Computed values

wurtzite ZnO (P6₃mc), Cu_{Zn}–V_{Zn} complex, charge -2, spin 1/2, about Cs symmetry, nucleus: Zn with 4 O at 1.88 to 2.01 Å, 3.16 Å from the atom with the most spin, mean of 2 alike
functional: DD-PBE0 on HSE06 geometries
⁶⁷Zn quadrupolar coupling constant C_Q: -16.5 MHz
spin density integrated over the atom's Voronoi cell: 0.002 electrons